According to scalar-relativistic r2SCAN, an isolated pair of neutral H and Br atoms (lowest electronic state found, relative to the separate atoms) (remark: not checked against measurements) has a potential energy of interaction with the atoms 1.2 Å apart of -3.124 eV.
According to scalar-relativistic CCSD(T), a free pair of neutral cobalt and rhodium atoms (lowest electronic state found, relative to the separated-atom limit) (remark: not checked against measurements) has a potential energy of interaction with the atoms 0.3 Å apart of 7805.6 eV, a potential energy of interaction with the atoms 0.35 Å apart of 5242.9 eV, a potential energy of interaction with the atoms 0.4 Å apart of 3637.2 eV, a potential energy of interaction with the atoms 0.45 Å apart of 2598.5 eV, a potential energy of interaction with the atoms 0.5 Å apart of 1909.3 eV and a potential energy of interaction with the atoms 0.6 Å apart of 1016.7 eV.
According to scalar-relativistic Hartree-Fock, an isolated pair of neutral Ti and Rh atoms (lowest electronic state found, relative to the separate atoms) (remark: not checked against measurements) has a potential energy of interaction with the atoms 0.25 Å apart of 10188.3 eV, a potential energy of interaction with the atoms 0.3 Å apart of 6751.0 eV, a potential energy of interaction with the atoms 0.35 Å apart of 4519.9 eV, a potential energy of interaction with the atoms 0.4 Å apart of 3156.4 eV, a potential energy of interaction with the atoms 0.45 Å apart of 2273.1 eV and a potential energy of interaction with the atoms 0.5 Å apart of 1674.2 eV.
According to scalar-relativistic r2SCAN, a free pair of neutral fluorine and argon atoms (lowest electronic state found, relative to the separated-atom limit) (remark: not checked against measurements) has a potential energy of interaction with the atoms 0.1 Å apart of 11919.7 eV, a potential energy of interaction with the atoms 0.125 Å apart of 8367.7 eV, a potential energy of interaction with the atoms 0.15 Å apart of 6172.0 eV, a potential energy of interaction with the atoms 0.2 Å apart of 3641.2 eV, a potential energy of interaction with the atoms 0.25 Å apart of 2290.9 eV and a potential energy of interaction with the atoms 0.3 Å apart of 1521.0 eV.